Task: estimate the r2SCAN+rVV10 result for one triplet O2 molecule in amorphous Y2O3 (at one cell's lowest site, centred 1.03 Å from the nearest atom of the undisturbed glass, closest contact O to Y 2.47 Å, at rest) (remark: a learned potential made the glass; bonds of the glass change; the search can miss sites where the gas takes an electron or reacts; the gas is partly an ion, which semilocal DFT favours; some of the gas's spin passes to the glass; another electronic state may be lower).
Answer: Bader charge of the molecule -0.49 e, share of the free molecule's spin that stays on it 0.74, bond length in the molecule 1.274 Å, largest displacement of an atom of the glass 1.83 Å and strain energy of the glass 0.26 eV